CrPd2O6 (chromium palladium oxide) (C2/m) (spins alternating (001) planes) was studied in rev-vdW-DF2, where its total magnetic moment per atom equals 0.00 Bohr magnetons per atom.